First-principles data

HSE06 (partly with r2SCAN force constants) + T-matrix and Boltzmann transport run on ZnInGaO4 (R3m), substitutional Sc on the In site (Sc_In), modeled as ordered, uncharged defects at 1E20/cm³ (remark: the same calculation in r2SCAN missed its lab check; the real, disordered material conducts heat much less well) finished: average phonon-defect scattering rate at 0.5 THz due to force-constant changes only = 0.00021 ns⁻¹, average phonon-defect scattering rate at 1 THz due to force-constant changes only = 0.0033 ns⁻¹, average phonon-defect scattering rate at 1.5 THz due to force-constant changes only = 0.020 ns⁻¹, average phonon-defect scattering rate at 2 THz due to force-constant changes only = 0.090 ns⁻¹
PBEsol (partly with r2SCAN force constants) + T-matrix and Boltzmann transport run on β-Ga2O3, substitutional Se on the O site (Se_O), threefold O site, two Ga_oct neighbors, charge +2, off-center Se, free-carrier scattering neglected, 1e20 cm⁻³ defects (remark: the same calculation in r2SCAN missed its lab check on dopants that give free carriers; the defect's scattering is probably a little low; the longest shear waves are probably too slow) finished: average phonon-defect scattering rate at 1 THz due to force-constant changes only = 2.6 ns⁻¹
HSE06 (partly with r2SCAN force constants) + T-matrix and Boltzmann transport run on α-Al2O3 (R-3c), substitutional C on the O site (C_O), neutral defect with 2 unpaired electrons, concentration 1 × 10²⁰ cm⁻³ (remark: the same calculation in r2SCAN missed its lab check; leaves out scattering by the defect's spin or reorientation) finished: average phonon-defect scattering rate at 2 THz due to force-constant changes only = 0.12 ns⁻¹, average phonon-defect scattering rate at 3 THz due to force-constant changes only = 0.69 ns⁻¹, average phonon-defect scattering rate at 4 THz due to force-constant changes only = 2.4 ns⁻¹, average phonon-defect scattering rate at 6 THz due to force-constant changes only = 25 ns⁻¹, average phonon-defect scattering rate at 8 THz due to force-constant changes only = 57 ns⁻¹, average phonon-defect scattering rate at 12 THz due to force-constant changes only = 81 ns⁻¹